First-principles data

With r2SCAN meta-GGA, we obtain for KPrTe₄ in P4/nbm, No. 125 (remark: 4f moments left out) a net magnetic moment μ of 0.00 μ_B/atom.
With Boltzmann equation in r²SCAN, we obtain for Sc₃AsTe₃ in P2₁/m, No. 11 an off-diagonal share of the lattice thermal conductivity at 300 K from r2SCAN Boltzmann transport of 3.08 % and a mean ratio of phonon line width to phonon frequency at 300 K (DFT-BTE, r2SCAN) of 1.23 %.
With r2SCAN meta-GGA, we obtain for the LaCoGe₃(100) surface in I4mm, No. 107 (no spin) a specific surface energy of 1.05 J/m².
Calculations on CdGeAsP in I2₁2₁2₁, No. 24 with strained cells' levels (r²SCAN, without spin-orbit coupling) yield a deformation potential constant E_1 for electrons of 7.4 eV.
Calculations on BaAg₄Ge₂ in R3̄m, No. 166 (spin-orbit: if heavy) with linear response in r²SCAN yield an EPC constant λ of 1.18.
Calculations on Ba₃V₄O₁₃ in C2/c, No. 15 with DFT (PBEsol) yield a bulk modulus B of 45 GPa.
Calculations on ScZr₂N₃ in Immm, No. 71 with r2SCAN meta-GGA yield an ω_log (r2SCAN) of 36.7 meV, a r2SCAN London penetration depth λ_L in the clean limit of 35 nm, an intrinsic coherence length ξ_0 from r²SCAN of 281 nm, a r2SCAN superconducting gap anisotropy on the Fermi surface of 46 % and a twice the first moment of the Eliashberg function α²F(ω) in r2SCAN of 995 meV².
Calculations on Nb₃MoSe₂S₆ in Imm2, No. 44 with r2SCAN meta-GGA yield an E_p,mid/E_p,max of the three principal plasma energies of 0.86, a flat-surface solar absorptance of 66 %, a visible light transmission (VLT) at 10 nm film thickness of 47 %, a plasmonic figure of merit −ε′/ε″ at 633 nm of 0.00, a 633 nm reflectivity of 31 % and a polarization-dependent reflectance difference (633 nm) of 11 points.
With r²SCAN+rVV10, we obtain for ScZr₃ in Pm3̄m, No. 221 an atomic volume of 23.2 Å³ per atom.
Calculations on Li₂Cr(CO₃)(PO₄) in P2₁, No. 4 with Boltzmann equation in r²SCAN+U yield a wave-like tunneling fraction of the lattice thermal conductivity at 300 K from the Boltzmann transport equation with r2SCAN+U of 17.14 % and a mean phonon Γ/ω at 300 K (r2SCAN+U BTE) of 3.75 %.
With r2SCAN meta-GGA, we obtain for CuMg2AlSe4 in I-42m a density ρ of 3.97 g/cm³, an energy relative to the most stable decomposition products of 18 meV atom⁻¹ and an atomisation energy per atom of 3.73 eV per atom.
Calculations on LiNbO3-type LiTaO₃ with r²SCAN+D4 yield a net magnetic moment μ of 0.00 μ_B/atom.
Calculations on Ca₂LaRuO₆ in P2₁, No. 4 with r2SCAN meta-GGA yield a density ρ of 5.22 g/cm³, an energy relative to the most stable decomposition products of -19 meV atom⁻¹ and an atomisation energy per atom of 5.86 eV per atom.
With r²SCAN, at 0 K, by one route, we obtain for NaMgScWO6 in P21 a P_s of 24.3 μC cm⁻².
Calculations on the Co₆Si₂B(112̄0) surface in P6̄2m, No. 189 with r2SCAN meta-GGA yield a specific surface energy of 2.33 J/m².
With r²SCAN+DMFT at 600 K with no U on the anions, paramagnetic, from the conductivity under 0.5 eV, we obtain for CaTaN₂ in R3̄m, No. 166 a DMFT plasma frequency from the optical conductivity below 0.5 eV of 5.06 eV.
Calculations on ZrNbO₄ in C2/m, No. 12 with HSE06 hybrid DFT yield a calculated direct band gap of 1.68 eV.
Calculations on Tb₂PdO₄ in P2₁/c, No. 14 with HSE06 hybrid DFT (remark: 4f levels left out) yield a calculated direct band gap of 1.99 eV.
Calculations on Cd2OSe in I-42d with r2SCAN meta-GGA yield an atomic volume of 21.6 Å³ per atom.
Calculations on VPd in P4/mmm, No. 123 with DFT (PBEsol) yield an atomic volume of 13.6 Å³ per atom.
Calculations on Ba₂CuS₃ in Immm, No. 71 with r2SCAN meta-GGA yield a density ρ of 4.46 g/cm³, an energy relative to the most stable decomposition products of 41 meV atom⁻¹, an atomisation energy per atom of 4.48 eV per atom and a DOS(E_F) of 0.11 per eV per atom.
Calculations on Ag₂CuTaTe₄ in P4̄2m, No. 111 with an independent-particle absorption spectrum (r²SCAN+rVV10, shifted to HSE06's gap) yield a calculated absorption onset offset E_onset − E_g of 0.62 eV, a refractive-index anisotropy at 589 nm of 0.264 and a refractive index at 589 nm of 3.38.
With r2SCAN meta-GGA, we obtain for the GaAlO₃(011̄2) surface in R32, No. 155 a specific surface energy of 1.72 J/m².
With r²SCAN+rVV10 with the gap of HSE06, with independent particles, we obtain for Sc₂GeO₅ in C2/c, No. 15 a film k at 193 nm of 0.04 and a film refractive index at 193 nm of 2.42.
With an optimally tuned hybrid (PBE-based, with a spin-orbit correction), we obtain for BaYCuSe3 in Cmcm an excess of the minimum direct energy gap over E_g as predicted by the optimally tuned hybrid of 0.31 eV.
With G0W0 from r²SCAN, we obtain for In7AlAs8 in F-43m a G0W0 Fermi surface complexity factor for holes of 2.0, a G0W0 hole effective mass along the lightest direction of 0.48 m₀, a hole mass m_h at the G_0W_0 level (max. over directions) of 0.48 m₀, an assured hole complexity factor (G0W0) of 2.0 and an assured hole DOS mass m_dh from single-shot GW of 0.76 m₀.
With r2SCAN meta-GGA, we obtain for spinel MgCo₂O₄ a bulk modulus B of 215 GPa.
Calculations on Al₂CS in I4̄2d, No. 122 (temperature: 300, grain: 20, mass of: Al, mass: 69.7) with Boltzmann equation in r²SCAN, with Al's mass set to 69.7 yield an average lattice thermal conductivity at 300 K for a grain size of 20 nm (BTE, r2SCAN, atomic mass of one element modified) of 6.76 W m⁻¹ K⁻¹.
With r2SCAN meta-GGA, we obtain for Sc3CBi in Pm-3m an atomic volume of 19.0 Å³ per atom.
Calculations on the Sr₃Pt₄Cd₇(112) surface in C2/m, No. 12 with r2SCAN meta-GGA yield a specific surface energy of 0.74 J/m².
With r2SCAN meta-GGA, we obtain for CdIn₄P₄S in R3m, No. 160 a density ρ of 4.70 g/cm³, an energy relative to the most stable decomposition products of 8 meV atom⁻¹ and an atomisation energy per atom of 3.17 eV per atom.
With anisotropic Eliashberg theory in r²SCAN, we obtain for BaSi in Cmcm, No. 63 a T_c (anisotropic Eliashberg, r2SCAN, any SOC correction included) of 0.0 K.